crystal	system	theory	remark	base-10 logarithm of the reaction probability per incident gas molecule at 300 °C, if not blocked by the layer
decomposition of CH3CH2I* to CH3CHI* + H* over Rh(111) in the presence of coadsorbed cyclopentadienyl (Cp) at 1.9 nm⁻²	slab cell with a surface area of 1.57 nm²	harmonic transition-state theory on r²SCAN+rVV10//rev-vdW-DF2	the same calculation in rev-vdW-DF2 missed its lab check on clean surfaces' barriers; any barrier to entering the layer is left out; only an estimate, as no saddle converged; the slab's lower magnetic state isn't used; may be too fast, as any rise to the separated fragments isn't counted; a reactant or product has no intact minimum; further bonds break past the saddle	0.0